{"formula": "hexagonal Au₃CuNi₈", "sg": "P6̄m2", "xc": "DFT-PBEsol", "remark": "doubtful", "spin polarization near EF [%]": -41.94}
{"formula": "rhombohedral WTa₃B₃", "sg": "R3m", "xc": "MGGAC", "electronic DOS in a window of about ±0.2 eV centered on the Fermi energy [states/eV per atom]": 0.370}
{"formula": "orthorhombic MnCu₂I₄", "sg": "Fmm2", "xc": "MACE-MPA-0+D3(BJ) (machine-learned potential)", "volume per atom [Å³/atom]": 30.3}
{"formula": "monoclinic Al₃Co₂Fe₇", "sg": "C2/m", "xc": "DFT-HSE06", "calculated electronic band gap [eV]": 0.00}